Relaxed structures from a DFT study of Cu(acac)2 adsorbed on Al-terminated θ-CuAl2(001) precovered with 16.4 H per nm²

They can include metastable forms and reference structures, such as a clean host or a free molecule. Learned potentials proposed many of the starting structures, and made any amorphous part.

A slab (Al80C10Cu31H44O4), relaxed in rev-vdW-DF2 with the first 60 atoms held:
169
Lattice="13.5152 0 0 0 13.5152 0 0 0 25" pbc="T T F"
Al 2.275 0.068 6
Al 5.474 0.428 6
Al 13.447 2.275 6
Al 3.131 2.635 6
Al 7.681 2.771 6
Al 10.88 3.131 6
Al 5.338 4.978 6
Al 8.537 5.338 6
Al 13.087 5.474 6
Al 2.771 5.834 6
Al 10.744 7.681 6
Al 0.428 8.041 6
Al 4.978 8.177 6
Al 8.177 8.537 6
Al 2.635 10.384 6
Al 5.834 10.744 6
Al 10.384 10.88 6
Al 0.068 11.24 6
Al 8.041 13.087 6
Al 11.24 13.447 6
Cu 0 0 7.218
Cu 9.461 1.352 7.218
Cu 5.406 2.703 7.218
Cu 1.352 4.055 7.218
Cu 10.812 5.406 7.218
Cu 6.758 6.758 7.218
Cu 2.703 8.109 7.218
Cu 12.164 9.461 7.218
Cu 8.109 10.812 7.218
Cu 4.055 12.164 7.218
Al 3.987 0.924 8.435
Al 7.186 1.284 8.435
Al 11.736 1.419 8.435
Al 1.419 1.779 8.435
Al 9.393 3.627 8.435
Al 12.591 3.987 8.435
Al 3.627 4.122 8.435
Al 6.826 4.482 8.435
Al 1.284 6.33 8.435
Al 4.482 6.69 8.435
Al 9.033 6.826 8.435
Al 12.232 7.186 8.435
Al 6.69 9.033 8.435
Al 9.889 9.393 8.435
Al 0.924 9.529 8.435
Al 4.122 9.889 8.435
Al 12.096 11.736 8.435
Al 1.779 12.096 8.435
Al 6.33 12.232 8.435
Al 9.529 12.591 8.435
Cu 0 0 9.653
Cu 9.461 1.352 9.653
Cu 5.406 2.703 9.653
Cu 1.352 4.055 9.653
Cu 10.812 5.406 9.653
Cu 6.758 6.758 9.653
Cu 2.703 8.109 9.653
Cu 12.164 9.461 9.653
Cu 8.109 10.812 9.653
Cu 4.055 12.164 9.653
Al 5.234 4.988 10.715
Al 0.38 7.936 10.723
Al 2.346 0.148 10.767
Al 5.537 0.406 10.796
Al 13.483 2.312 10.845
Al 7.713 2.797 10.813
Al 8.511 5.426 10.841
Al 10.701 7.737 10.823
Al 8.191 8.502 10.84
Al 2.638 10.399 10.812
Al 5.892 10.932 10.838
Al 10.394 10.939 10.827
Al 0.078 11.254 10.793
Al 3.144 2.693 10.872
Al 10.94 3.077 10.857
Al 13.114 5.415 10.854
Al 2.747 5.853 10.86
Al 4.89 7.944 10.855
Al 8.075 13.073 10.858
Al 11.224 13.501 10.903
H 5.415 9.431 11.503
Cu 5.39 2.606 12.049
Cu 9.396 1.321 12.141
Cu 10.891 5.403 12.144
Cu 2.705 8.175 12.091
Cu 12.117 9.594 12.107
Cu 8.05 10.806 12.128
Cu 4.093 12.168 12.118
Cu 0.087 13.503 12.127
Cu 1.344 4.176 12.156
Cu 6.684 6.757 12.155
H 0.431 1.516 12.637
H 12.085 0.009 12.72
Al 0.893 9.539 12.832
Al 6.728 4.487 12.923
Al 9.384 3.674 13.056
H 9.513 5.62 13.082
Al 12.241 7.369 13.114
H 9.325 10.571 13.063
Al 1.876 12.096 13.052
Al 1.437 6.459 13.215
Al 6.817 8.999 13.204
Al 4.07 0.815 13.251
Al 7.247 1.425 13.29
H 4.371 5.356 13.268
Al 3.822 10.04 13.387
Al 12.303 11.693 13.433
Al 6.205 11.851 13.43
Al 9.198 12.627 13.398
H 1.925 3.394 13.481
Al 12.794 4.099 13.482
H 11.683 5.613 13.534
Al 4.469 7.108 13.471
H 9.427 8.035 13.492
H 12.273 2.466 13.575
H 6.648 13.436 13.681
H 2.585 1.51 13.812
H 5.237 9.083 13.874
Al 10.525 9.235 13.95
H 10.748 12.188 13.852
Al 10.86 1.676 14.016
H 8.01 4.101 14.011
Al 3.236 4.377 13.981
Al 8.263 6.912 14.029
H 1.283 10.728 13.972
H 0.052 6.907 14.089
Al 1.118 0.805 14.239
Cu 5.396 2.865 14.366
H 10.197 3.241 14.548
H 11.455 7.798 14.571
H 1.916 12.853 14.647
O 2.407 5.861 14.713
H 7.49 8.483 14.671
H 3.391 10.357 14.898
H 5.953 11.317 14.932
H 12.937 11.79 14.913
H 8.57 12.737 14.88
O 4.656 0.775 15.015
H 13.072 4.411 15.034
O 7.279 1.871 15.112
C 3.444 6.787 15.291
H 2.018 8.441 15.337
H 11.105 0.842 15.351
H 10.307 9.959 15.353
H 0.458 1.457 15.52
O 4.039 3.8 15.506
H 8.498 6.238 15.458
C 2.675 7.876 16.016
C 4.992 0.231 16.149
C 4.323 6.068 16.249
H 3.724 12.037 16.158
C 7.284 1.257 16.278
C 4.587 4.754 16.363
H 3.364 8.598 16.474
H 9.362 0.996 16.659
C 6.234 0.471 16.753
H 2.053 7.419 16.805
C 3.97 12.889 16.817
H 6.41 3.753 16.901
H 4.829 6.726 16.961
H 3.039 13.461 16.965
C 8.494 1.502 17.116
H 8.728 2.578 17.127
C 5.507 4.167 17.382
H 6.386 0.014 17.73
H 4.322 12.506 17.781
H 5.013 3.342 17.92
H 8.369 1.135 18.141
H 5.828 4.926 18.105

A slab (Al80Cu30H30), relaxed in rev-vdW-DF2 with the first 60 atoms held:
140
Lattice="13.5152 0 0 0 13.5152 0 0 0 25" pbc="T T F"
Al 2.275 0.068 6
Al 5.474 0.428 6
Al 13.447 2.275 6
Al 3.131 2.635 6
Al 7.681 2.771 6
Al 10.88 3.131 6
Al 5.338 4.978 6
Al 8.537 5.338 6
Al 13.087 5.474 6
Al 2.771 5.834 6
Al 10.744 7.681 6
Al 0.428 8.041 6
Al 4.978 8.177 6
Al 8.177 8.537 6
Al 2.635 10.384 6
Al 5.834 10.744 6
Al 10.384 10.88 6
Al 0.068 11.24 6
Al 8.041 13.087 6
Al 11.24 13.447 6
Cu 0 0 7.218
Cu 9.461 1.352 7.218
Cu 5.406 2.703 7.218
Cu 1.352 4.055 7.218
Cu 10.812 5.406 7.218
Cu 6.758 6.758 7.218
Cu 2.703 8.109 7.218
Cu 12.164 9.461 7.218
Cu 8.109 10.812 7.218
Cu 4.055 12.164 7.218
Al 3.987 0.924 8.435
Al 7.186 1.284 8.435
Al 11.736 1.419 8.435
Al 1.419 1.779 8.435
Al 9.393 3.627 8.435
Al 12.591 3.987 8.435
Al 3.627 4.122 8.435
Al 6.826 4.482 8.435
Al 1.284 6.33 8.435
Al 4.482 6.69 8.435
Al 9.033 6.826 8.435
Al 12.232 7.186 8.435
Al 6.69 9.033 8.435
Al 9.889 9.393 8.435
Al 0.924 9.529 8.435
Al 4.122 9.889 8.435
Al 12.096 11.736 8.435
Al 1.779 12.096 8.435
Al 6.33 12.232 8.435
Al 9.529 12.591 8.435
Cu 0 0 9.653
Cu 9.461 1.352 9.653
Cu 5.406 2.703 9.653
Cu 1.352 4.055 9.653
Cu 10.812 5.406 9.653
Cu 6.758 6.758 9.653
Cu 2.703 8.109 9.653
Cu 12.164 9.461 9.653
Cu 8.109 10.812 9.653
Cu 4.055 12.164 9.653
Al 7.681 2.928 10.722
Al 10.854 3.148 10.661
Al 7.993 13.117 10.707
Al 11.255 13.321 10.723
Al 5.433 0.445 10.814
Al 8.238 8.495 10.824
Al 2.285 0.041 10.895
Al 0.322 2.159 10.926
Al 3.172 2.689 10.89
Al 5.327 4.976 10.878
Al 13.138 5.468 10.896
Al 8.581 5.55 10.938
Al 2.725 5.836 10.887
Al 10.814 7.661 10.897
Al 4.891 7.967 10.899
Al 0.44 8.067 10.887
Al 2.644 10.383 10.862
Al 10.418 10.778 10.881
Al 0.083 11.228 10.886
Al 5.93 11.113 10.982
H 5.51 9.521 11.448
H 12.238 2.641 11.522
Cu 9.457 1.372 12.082
Cu 5.424 2.733 12.136
Cu 10.925 5.378 12.109
Cu 2.69 8.118 12.145
Cu 8.249 10.764 12.106
Cu 1.408 4.057 12.191
Cu 6.723 6.762 12.16
Cu 12.177 9.452 12.162
Cu 3.983 12.189 12.162
Cu 0.017 13.499 12.164
Al 7.162 1.119 12.83
Al 9.203 3.65 12.849
Al 9.706 12.59 12.846
Al 11.719 1.464 12.899
H 6.867 11.001 12.899
Al 6.758 9.085 13.109
Al 4.072 0.982 13.153
Al 6.504 4.582 13.428
Al 12.438 11.617 13.431
Al 3.54 3.846 13.498
Al 12.841 4.41 13.512
H 10.282 4.966 13.506
H 4.156 5.424 13.531
Al 1.672 6.254 13.461
Al 4.548 7.078 13.514
Al 11.915 7.301 13.455
H 9.536 7.929 13.512
Al 0.775 9.154 13.469
Al 10.014 9.61 13.475
Al 3.627 10.033 13.467
H 1.489 10.726 13.547
Al 1.794 12.422 13.506
Al 1.057 1.918 13.557
H 0.015 6.686 13.585
H 12.059 2.821 13.824
H 5.292 9.488 13.757
H 2.618 1.315 13.889
H 8.084 3.974 14.028
H 10.878 12.286 14.011
H 6.922 13.401 13.967
Al 8.182 7.091 14.109
Al 5.447 12.444 14.114
H 7.496 8.638 14.616
H 4.74 0.448 14.667
H 5.996 4.706 14.943
H 13.033 11.46 14.913
H 3.409 3.334 15.006
H 12.789 4.841 15.046
H 2.21 6.065 14.957
H 11.419 7.408 14.966
H 4.838 7.475 15.031
H 0.631 8.667 14.982
H 3.304 10.147 15.027
H 10.076 10.056 15.008
H 2.098 12.821 15.023
H 0.533 2.085 15.056
H 8.529 6.227 15.389
H 5.805 11.532 15.361
